Calculated properties

Within DFT-LDA, ordered AlSb$_{0.25}$As$_{0.75}$ (P3m1, trigonal) is found to have an elastic tensor component C$_{13}$ of 33.05 GPa, an elastic tensor component C$_{33}$ of 144.4 GPa, an elastic tensor component C$_{44}$ of 30.80 GPa, a Poisson's ratio (Voigt–Reuss–Hill average) of 0.265, an empirical Vickers hardness estimate of 5.769 GPa and a polycrystalline longitudinal elastic wave velocity v$_{l}$ of 5.484 km/s.

Within DFT (PBE), chromium telluride (Cr$_{5}$Te$_{8}$) (P$\bar{3}$m1, trigonal) (biaxially strained by +2% in the (0001) plane) is found to have a D(E) averaged from about 0.4 eV below to about 0.4 eV above E$_{F}$ of 0.458 states/eV per atom, a spin polarisation of the electronic states near the Fermi level of 65.02 %, a largest local spin magnetic moment μ$_{spin}$ of 3.035 μ_B, an E$_{strained}$ − E$_{unstrained}$ of 4.900 meV atom⁻¹ and an average in-plane stress (σ$_{xx}$ + σ$_{yy}$)/2 (tensile > 0) of 1.455 GPa.

Li2ZrWO6 (R3) (-0.5% biaxial strain in the (0001) plane) was studied in HSE06@PBE, where its calculated minimum vertical band gap equals 5.121 eV.

Within vdW-DF-cx, ordered AlP$_{0.2}$As$_{0.8}$ (R3m, rhombohedral) (+1% biaxial strain in (0001), no Poisson relaxation) is found to have a calculated minimum vertical band gap of 1.931 eV.

Within DFT (PBE), As1 Br1 Mg2 (R3m, rhombohedral) is found to have an elastic tensor component C$_{33}$ of 17.82 GPa, an elastic tensor component C$_{44}$ of 6.58 GPa, a Poisson's ratio (Voigt–Reuss–Hill average) of 0.306, a polycrystalline longitudinal elastic wave velocity v$_{l}$ of 3.441 km/s, a polycrystalline transverse sound velocity of 1.818 km/s and a θ$_{D}$ from elastic constants of 194.9 K.

A sheet of tin cadmium oxide (SnCdO$_{2}$) was studied in DFT (PBE) (remark: doubtful), where its electron affinity (EA) equals 2.0 eV.

Within MACE-MPA-0 (machine-learned potential), titanium mercury oxide (Ti$_{2}$HgO$_{2}$) (P4mm, tetragonal) is found to have a ΔH$_{f}$ of -1.8 eV per atom.

Bi3SbSe3Te3 (R3m) (+4.5% shear strain between [11-20] and [1-100]) was studied in HSE03, where its calculated electronic band gap equals 0.3 eV.